First-principles data

1. Zn2HgCdS4 in P-42m, No. 111: PET-OMat-S+D3(BJ) (machine-learned potential) volume 22 Å3/atom
2. InSc2YN4 in Pmmm, No. 47, +1.5% biaxial strain in the (010) plane: r2SCAN meta-GGA maximum first-shell Y–neighbour separation r_max 2.368 angstrom, strain perpendicular to the (010) plane -1.022 %
3. CdZn4S2Te3 in Cm, No. 8: PBEsol+D3 volume 25 Å3/atom
4. NbTaMg4N6 in C2, No. 5: HISS calculated minimum direct band gap 3.838 eV
5. SnMg3Se4 in P4/mmm, No. 123, on the lattice of Mg3SnS4: vdW-DF calculated band gap 0.0 eV
6. WSnS2Se2 in P-3m1: rVV10 E_f -0.3 eV/atom
7. ordered Ga2Te1.5Se1.5 in P1, No. 1, at 2 GPa: HSE06 hybrid DFT calculated minimum direct band gap 2.003 eV
8. YSeF in P63mc: DFT (PBEsol) calculated minimum direct band gap 2.638 eV
9. ilmenite SnCdO3, +2.4% biaxial strain in the (10-10) plane, other dimensions held: r2SCAN meta-GGA (remark: without LO-TO splitting) highest optical phonon frequency at Γ 588 cm-1
10. Tl2NaKO2 in Cm, No. 8: r2SCAN meta-GGA hole effective mass (harmonic mean over directions) 1.514 m₀
11. HgAsAlSeTe3 in P1, No. 1: rev-vdW-DF2 calculated minimum direct band gap 0.807 eV
12. Ru2LaSi2N in I4/mmm, No. 139, +3% uniaxial strain along [110]: r²SCAN-L volume 16 Å3/atom
13. LiAsSe2 in R3m: HSE06 hybrid DFT E_f -0.5 eV/atom
14. C6Br4O6Ru2 in C2/m, No. 12, at 1 GPa: r²SCAN+D3(BJ) volume 18 Å3/atom
15. Zn3MgNa2K2P4 in Fmm2, No. 42, +1% uniaxial strain along [100]: r2SCAN meta-GGA frequency of the lowest Γ-point optical mode (negative values denote imaginary frequencies) 94.56 cm-1
16. In4SbBi3 in P-43m, No. 215: optB88-vdW frequency of the lowest Γ-point optical mode (negative values denote imaginary frequencies) 17.04 cm-1
17. Ga2In2Se3Te in Cm, No. 8: HSE06+D3(BJ) (remark: without LO-TO splitting) highest optical phonon frequency at Γ 294 cm-1
18. Be2Cd2SeTe3 in P3m1, No. 156: HSE06 hybrid DFT calculated minimum direct band gap 1.514 eV
19. In4GaP4Bi in Imm2, No. 44: r²SCAN+SOC density of states within about 0.2 eV of the Fermi energy 0.024 states/eV per atom
20. GaAl2P3 in I-4m2, +2% biaxial strain in the (001) plane: MS-B86bl calculated band gap 1.7 eV
21. Cs3HF2 in P-3m1, No. 164: DFT (PBEsol) (remark: without LO-TO splitting) highest optical phonon frequency at Γ 680 cm-1
22. TiCu2 in P6/mmm: DFT (PBEsol) (remark: without LO-TO splitting) highest optical phonon frequency at Γ 249 cm-1
23. Sc2NbZn in P4/mmm: r2SCAN meta-GGA volume 20 Å3/atom
24. Cu2NiRh in Fm-3m, No. 225: mBEEF E_f 0.1 eV/atom